Computed values

When one impact of a neutral 25 eV Ar atom on pristine (100) facet of TiN (θ = 0°, impact point 0.1 Å from the topmost atom, N, trajectory 0.10 Å from top-level N and 0.10 Å from Ti lying 2.2 Å beneath the top, T = 0 K, at the instant of maximum force on the projectile) is calculated with r²SCAN+rVV10 on r²SCAN geometries (remark: not checked against measurements; one trajectory, not a mean), the potential energy V (zero for the slab at rest with the projectile far away) is 9.75 eV.
When one impact of a neutral 25 eV Br atom on Br/Si(100)-(2×1) (two Br per dimer, one on each atom) (straight down the normal, aimed 0.93 Å off the Br atom sitting 2.1 Å above the top and 0.70 Å off the Si atom at the top, slab at 0 K, at the point of strongest force on the projectile) is calculated with r2SCAN meta-GGA (remark: not checked against measurements; one trajectory, not a mean), the potential energy V (zero for the slab at rest with the projectile far away) is 9.01 eV.
When one impact of a neutral 15 eV Ar atom on amorphous Al₂O₃ with fluorine, reconstructed (normal incidence at 0 K, aimed 0.1 Å off the highest Al, the path missing an F 1.3 Å above the top by 0.84 Å and a top-level Al by 0.10 Å, when the force on the projectile is largest) is calculated with RPBE on r²SCAN geometries (remark: not checked against measurements; one trajectory, not a mean; a learned potential made the glass), the potential energy V (zero for the slab at rest with the projectile far away) is 4.50 eV.
When one impact of a neutral 5 eV Cl atom on non-crystalline SiO₂ having 1.4 free OH groups per nm² of surface (normal incidence, impact line 0.34 Å from an O atom 0.6 Å below the top and 1.46 Å from a Si atom 1.2 Å below the top, slab at 0 K, at peak force on the projectile) is calculated with RPBE on r²SCAN geometries (remark: not checked against measurements; one trajectory, not a mean; a learned potential made the glass), the potential energy V (zero for the slab at rest with the projectile far away) is 2.04 eV.
When one impact of a neutral 50 eV Ar atom on chlorinated monoclinic HfO₂(-111) bearing 2.3 terminal Cl/nm² and 6.9 μ-Cl/nm² (normal incidence aimed 0.48 Å from Cl and 1.72 Å from Hf, these being 1.1 Å above and 0.6 Å below the top respectively, slab at 0 K, at F_max on the projectile) is calculated with PBEsol on r²SCAN geometries (remark: not checked against measurements; one trajectory, not a mean), the potential energy V (zero for the slab at rest with the projectile far away) is 20.98 eV.
We ran r2SCAN meta-GGA on one impact of a neutral 25 eV Ar atom on p(2×2)-reconstructed clean Ge(100) with buckled dimers (normal incidence, aimed 0.1 Å from the topmost Ge atom, impact parameters 0.10 Å to top-layer Ge and 1.87 Å to Ge lying 1.6 Å below the top, slab temperature 0 K, at maximum force on the projectile) (remark: not checked against measurements; one trajectory, not a mean) and found that its potential energy V (zero for the slab at rest with the projectile far away) is 15.85 eV.
When one impact of a neutral 5 eV H atom on free monolayer of h-BN (incident along the normal, on a line that passes 0.71 Å from B at the top and 0.73 Å from N at the top, slab at 0 K, at the moment of the greatest force on the projectile) is calculated with r2SCAN meta-GGA (remark: not checked against measurements; one trajectory, not a mean), the potential energy V (zero for the slab at rest with the projectile far away) is 4.53 eV.
When one impact of a neutral 15 eV Ar atom on pristine (10-10) facet of GaN (normal incidence, impact line 1.79 Å from a top N atom and 1.80 Å from a Ga atom 0.3 Å below the top, slab at 0 K, at peak force on the projectile) is calculated with RPBE on r²SCAN geometries (remark: not checked against measurements; one trajectory, not a mean), the potential energy V (zero for the slab at rest with the projectile far away) is 10.92 eV.
When one impact of a neutral 50 eV Ar atom on MoS₂ in the monolayer limit (75° off-normal incidence, aimed along a line 1.18 Å from one top-layer S atom and 0.63 Å from another, substrate temperature 0 K, at the instant of maximum force on the projectile) is calculated with r2SCAN meta-GGA (remark: not checked against measurements; one trajectory, not a mean), the potential energy V (zero for the slab at rest with the projectile far away) is 6.12 eV.
When one impact of a neutral 15 eV Ar atom on clean Cu(111) dosed with 9.1 Cl atoms per nm² (incident along the normal, aimed at a point 0.1 Å from the highest atom, which is Cl, on a line that passes 0.11 Å from Cl 1.6 Å above the top and 1.10 Å from Cu 0.4 Å below the top, slab at 0 K, at the moment of the greatest force on the projectile) is calculated with r2SCAN meta-GGA (remark: not checked against measurements; one trajectory, not a mean), the potential energy V (zero for the slab at rest with the projectile far away) is 7.97 eV.
When one impact of a neutral 25 eV Ar atom on Mo(110), with half a layer of O in threefold hollows (2×1) (incident along the normal, aimed at a point 0.1 Å from the highest atom, which is O, on a line that passes 0.10 Å from O 1.1 Å above the top and 1.65 Å from Mo at the top, slab at 0 K, at the moment of the greatest force on the projectile) is calculated with r²SCAN+rVV10 on r²SCAN geometries (remark: not checked against measurements; one trajectory, not a mean), the potential energy V (zero for the slab at rest with the projectile far away) is 11.29 eV.
We ran PBEsol on r²SCAN geometries on one impact of a neutral 35 eV Ar atom on adsorbate-free Ru(0001) (normal incidence, aimed 0.1 Å from the topmost Ru atom, impact parameters 0.10 Å to top-layer Ru and 1.48 Å to Ru lying 2.0 Å below the top, slab temperature 0 K, at maximum force on the projectile) (remark: not checked against measurements; one trajectory, not a mean) and found that its potential energy V (zero for the slab at rest with the projectile far away) is 25.00 eV.